Simulation summary

[HSE06-D3(BJ)//r2SCAN+rVV10] Cl-covered monoclinic HfO2(-111), 9.2 Cl atoms/nm², reaction Hf(dmpe)* + 4 Cl* → Hf vacancy + HfCl4(dmpe)(g) (dmpe = 1,2-bis(dimethylphosphino)ethane) at a top Hf atom (originally bonded to 4 O and 3 Cl), 1.31 nm² supercell (remark: not checked against measurements; includes the strain of a crowded layer; may include a rearrangement of the surface): desorption energy of the volatile etch product = 2.08 eV
[HSE06-D3(BJ)//r2SCAN+rVV10] GaF3 (01-12) facet at its site of sixfold coordination, reaction Ga(NMe2)3* → Ga vacancy + Ga(NMe2)3(g) at a top Ga atom (originally bonded to 6 F), 2.01 nm² supercell (remark: not checked against measurements; a state may be metastable): desorption energy of the volatile etch product = 4.83 eV
[ωB97M-V//r2SCAN+rVV10] MgF2(110), reaction Mg(C2H5)2* → Mg vacancy + Mg(C2H5)2(g) at a top Mg atom (originally bonded to 5 F), 1.58 nm² cell (remark: not checked against measurements): desorption energy of the volatile etch product = 3.08 eV
[ωB97M-V//r2SCAN+rVV10] fluorinated m-ZrO2(-111) with 18.0 F/nm², reaction Zr(tfac)* + 3 F* → Zr vacancy + ZrF3(tfac)(g) (tfac = trifluoroacetylacetonate) at a top Zr atom (originally bonded to 6 F; already out on the surface, 6.4 Å from its lattice site), on a reconstructed surface, cell area 1.33 nm² (remark: not checked against measurements; the surface has many rebuilt forms, and lower ones may exist; the surface is metastable, as it has a lower form): desorption energy of the volatile etch product = 3.50 eV
[HSE06-D3(BJ)//r2SCAN+rVV10] MgO(100) at zero adsorbate coverage, reaction MgCl2(N2H4)2* + 2 H* (on O) → Mg vacancy holding 2 H + MgCl2(N2H4)2(g) at a top Mg atom (originally bonded to 5 O), 1.41 nm² supercell (remark: not checked against measurements; a state may be metastable): desorption energy of the volatile etch product = 3.37 eV
[rev-vdW-DF2//r2SCAN+rVV10] unmodified α-Al2O3(0001) surface, reaction AlCl3(PEt3)* + 3 H* (on O) → Al vacancy holding 3 H + AlCl3(PEt3)(g) at a top Al atom (originally bonded to 3 O), 1.37 nm² supercell (remark: not checked against measurements; a state may be metastable): desorption energy of the volatile etch product = 2.64 eV
[rev-vdW-DF2//r2SCAN+rVV10] adatom-bearing Fe(110), reaction Fe(CH3COO)* → Fe(CH3COO)(g) at the added Fe atom (originally bonded to 4 Fe), 1.44 nm² supercell (remark: not checked against measurements; a state may be metastable): desorption energy of the volatile etch product = 4.67 eV
[RPBE//r2SCAN+rVV10] β-ZrF4(100) with one added ZrF4 unit, reaction Zr(CH3CN)2* + 4 F* → ZrF4(CH3CN)2(g) at the added Zr atom (originally bonded to 6 F), 1.54 nm² cell (remark: not checked against measurements): desorption energy of the volatile etch product = 0.06 eV
[HSE06-D3(BJ)//r2SCAN+rVV10] five-coordinate site of FeF3(01-12), reaction FeCl* + 2 F* → Fe vacancy + FeF2Cl(g) at a top Fe atom (originally bonded to 5 F), 1.33 nm² supercell (remark: not checked against measurements; a state may be metastable): desorption energy of the volatile etch product = 4.05 eV
[RPBE//r2SCAN+rVV10] fluorinated β-Ga2O3(010), θ(F) = 11.6 nm⁻², reaction Ga(NH2)3* → Ga vacancy + Ga(NH2)3(g) at a top Ga atom (originally bonded to 3 F and 2 O), 1.37 nm² supercell (remark: not checked against measurements; a state may be metastable; the surface is metastable, as it has a lower form): desorption energy of the volatile etch product = 3.33 eV
[HSE06-D3(BJ)//r2SCAN+rVV10] β-ZrF4(100) plus one ZrF4 formula unit, reaction Zr(NMe2)3* + F* → ZrF(NMe2)3(g) at the added Zr atom (originally bonded to 6 F), 1.54 nm² supercell (remark: not checked against measurements): desorption energy of the volatile etch product = 3.01 eV
[ωB97M-V//r2SCAN+rVV10] HfF4(-111) surface, reaction Hf(hfac)* + 3 F* → Hf vacancy + HfF3(hfac)(g) at a top Hf atom (originally bonded to 6 F), 1.78 nm² supercell (remark: not checked against measurements): desorption energy of the volatile etch product = 3.42 eV